We ran HSE06 on Na2AcBiSe4 (space group P2/m) and found that its volume is 28.8 Å³/atom.
When MgPtAs (space group F-43m) is calculated with HSE03+SOC, the bulk modulus is 110 GPa.
We ran HSE06 on YScGe2 (space group Pm) and found that its density of states within about 0.4 eV of the Fermi level is 0.406 states/eV per atom, its highest zone-centre vibration of the computed cell is 240.1 cm⁻¹ and its energy of mixing from ScGe and YGe in the Cmcm structure is 30.29 meV/atom.
When CaRhO6Cl (space group P312) is calculated with PBEsol, the formation energy is -0.79 eV/atom.
We ran PBEsol on Mn2CoGe (space group F-43m) (remark: doubtful) and found that its lowest optical phonon at the zone centre (negative if imaginary) is 219.2 cm⁻¹.
When Cs2HSeI (space group P2_1/m) is calculated with LDA, the calculated band gap is 2.74 eV.
We ran HSE06 on LiTaIrIn (space group F-43m) (remark: doubtful) and found that its hole mass (harmonic mean over directions) is 0.355 m_e.
We ran PBEsol on LaRhF6 (space group R-3) and found that its formation energy is -2.79 eV/atom.
We ran r2SCAN on ordered Be2Zr0.5Ti0.5 (space group Immm) (+1% biaxial strain in the (001) plane, other dimensions held) and found that its calculated band gap is 0.00 eV.
When KInCl3 (space group R3) is calculated with MACE-MPA-0 (machine-learned potential), the volume is 33.6 Å³/atom.
We ran WC on SrCuSn (space group P4/nmm) and found that its density of states within about 0.2 eV of the Fermi level is 0.542 states/eV per atom.
We ran PBEsol on MgTiPtPd (space group F-43m) (remark: without LO-TO splitting) and found that its highest zone-center phonon frequency is 303 cm-1.
When zircon-type scandium vanadate (at 6 GPa) is calculated with r2SCAN, the lowest optical phonon at the zone centre (negative if imaginary) is 68.40 cm⁻¹, the mean electronic relative permittivity is 4.700, the long-wavelength refractive index (mean over directions) is 2.168 and the birefringence (extraordinary less ordinary index) is 0.181.
When Sc3VO4Br4 (space group Fmm2) (at 1.5 GPa) is calculated with HSE06+D3(BJ) (remark: without LO-TO splitting), the highest zone-center phonon frequency is 692 cm-1.
We ran r2SCAN on Hg5SSe3Te (space group R3m) and found that its density is 7.755 g/cm³, its mean distance to the nearest neighbour is 2.660 Å, its lattice constant a is 4.389 Å, its lattice constant c is 53.88 Å and its mean distance from the Hg site to its 4 nearest neighbours is 2.693 Å.
We ran rev-vdW-DF2+U+SOC on GdIr2Si2 (space group I4/mmm) (-1% biaxial strain in the (001) plane) and found that its density of states within about 0.4 eV of the Fermi level is 0.345 states/eV per atom, its largest spin moment on one atom is 6.881 μB and its largest orbital moment on one atom, in size is 0.001 μB.